DFT results

Q: What does r²SCAN give for indium-site iron (Fe_In) in bixbyite In₂O₃ in No. 206 (most stable geometry for each charge state) (remark: not checked against measurements)?
A: The relaxation volume ΔV_rel of the +1 charge state, Fermi energy at the valence band edge is -7.8 Å³ and the defect relaxation volume in charge state +1 at E_F = E_CBM is -2.4 Å³.

Q: What does DD-PBE0 on HSE06 geometries give for the fluorine–vacancy complex (F_C–V_C) in 4H-SiC (4H polytype, charge +2, spin 1/2, on the quasi-cubic site of C and the quasi-cubic site of C, about C1 symmetry, nucleus: C with 4 Si at 1.87 to 2.04 Å, 3.4 Å from the atom with the most spin, mean of 2 alike)?
A: The ¹³C isotropic hyperfine parameter a_iso is 35.4 MHz, the dipolar part of the ¹³C hyperfine interaction, (A∥ − A_iso)/2 is 4.18 MHz and the spin-up minus spin-down electron count in the atom's Voronoi cell is 0.044 electrons.

Task: estimate the B2GP-PLYP-D3(BJ)//ωB97X-D3(BJ) result for gaseous RhCl2(OH)⁻ (doublet, anion of: dichloro(hydroxo)rhodium).
Answer: ΔE_elec (quartet − doublet) 0.35 eV

Task: estimate the GGA-PBEsol result for wurtzite Al₀.₇₅Sc₀.₂₅N with germanium substituted on 6.25% of cation sites and a compensating cation-vacancy concentration of 2.08% of cation sites (zero stress, single Al₃₂Sc₁₂Ge₃N₄₈ SQS, monodomain state) (remark: the same calculation in r2SCAN+rVV10 missed its lab check).
Answer: d33 16.3 pm/V, d31 -5.6 pm/V, d15 -3.3 pm/V and effective thin-film piezoelectric constant d33,f, clamped in plane, along c 10.39 pm/V

Q: What does binary-encounter-Bethe (BEB) theory on Hartree-Fock orbitals with an ωB97M-V threshold give for gaseous TiF2(NH2) (name: amidodifluorotitanium) (remark: not checked against measurements; Hartree-Fock's electronic state may differ from DFT's)?
A: The peak electron-impact total ionization cross section (TICS) is 7.45 Å² and the position of the maximum in the electron ionisation cross-section is 100 eV.

Q: What does LAK on r2SCAN geometries give for an O atom (of a hydroxyl; neighbours In at 2.10 Å (which has 5 O), In at 2.23 Å (5 O), In at 2.30 Å (5 O); H at 0.974 Å; 0.97 Å from the defect) at interstitial H (charge -1; as a hydroxyl; nearest metals In at 2.4 Å, In at 2.7 Å, In at 2.7 Å, In at 2.7 Å and In at 2.8 Å) in In-Zn-O in the amorphous phase (In:Zn at. ratio 5:1) (remark: such values missed their lab check; a learned potential made the glass; it may ionize in a larger cell; metals trap two of the electrons, and in HSE06 such forms are almost never as stable as charge +1)?
A: The ¹⁷O NMR quadrupolar coupling parameter C_Q is -6.59 MHz and the electric field gradient asymmetry parameter is 0.51.

Task: estimate the r2SCAN ΔSCF result for the phosphorus self-interstitial (Pᵢ) in Ga1 P1 (charge +1, atom: P with 1 P at 2.19 Å and 3 Ga at 2.35 to 2.45 Å, bonded to the defect's own P) (remark: such values missed their lab check, which had only other elements).
Answer: P 2p core-level binding energy shift from the defect-free crystal 0.70 eV, initial-state contribution to the P 2p core-level shift relative to the perfect crystal 0.79 eV and ΔE_B(P 2p) due to final-state effects (vs. the pristine host) -0.09 eV

Q: What does ωB97X-D3(BJ) give for gaseous InH2Et (name: ethyldihydridoindium)?
A: The net Hirshfeld charge on the In atom is 0.49 e, the Hirshfeld charge of each terminal hydrogen attached directly to the central indium is -0.16 e and the Hirshfeld partial charge on the ethyl (Et) ligand is -0.18 e.

Task: estimate the PBE0-D3(BJ)/SMD//B3LYP-D4 result for the cleavage of the Ge–Ge bond in Ge(GeH₃)F₂-GeH₃ (Ge cluster model) by F⁻ in aqueous solution (3 additional explicit water molecules, 1 M etchant, associative mechanism) (remark: this method missed its lab check).
Answer: reactant-complex free energy at 25 °C, referenced to the free reactants 33.3 kJ/mol, relative Gibbs energy of intermediate 1 (adduct, 25 °C, separated reactants = 0) 20.7 kJ/mol, free energy of the second transition state (formation of the Ge–O bond) relative to the isolated reactants at 25 °C 72.4 kJ/mol, free energy of intermediate 2 (an adduct) with respect to the isolated reactants at 25 °C 68.0 kJ/mol, Gibbs energy of the third transition state relative to the separated reactants (Ge-Ge breaks, 25 °C) 132.5 kJ/mol and Gibbs energy at 25 °C of the third reaction intermediate (bond broken, new group bonded to the center) minus that of the separated reactants 118.1 kJ/mol

Task: estimate the r2SCAN with semicore states result for an O atom (bonded to 1 In, 1 Ga and 1 Zn at 1.80 to 2.02 Å) in amorphous In-Ga-Zn-O (In:Ga:Zn = 1:3:2) (quenched, defect-free, sample ID 7) (remark: such values missed their lab check; a learned potential made the glass).
Answer: ¹⁷O NMR quadrupolar coupling parameter C_Q 5.36 MHz

Task: estimate the B2GP-PLYP-D3(BJ)//ωB97X-D3(BJ) result for dissociative electron attachment to gas-phase Co(CO)(NO) producing Co(CO)⁻ and NO (remark: not checked against measurements).
Answer: thermochemical threshold E_th(0 K) 1.12 eV

Q: What does HSE06-D3(BJ)//r2SCAN+rVV10 give for the reaction Sn* + TMEDA(g) → Sn(TMEDA)* (TMEDA = tetramethylethylenediamine) at a top Sn atom (originally bonded to 6 F) on (001) SnF₄ (1.65 nm² surface cell) (remark: not checked against measurements)?
A: The ligand uptake energy (negative = exothermic) is -1.64 eV.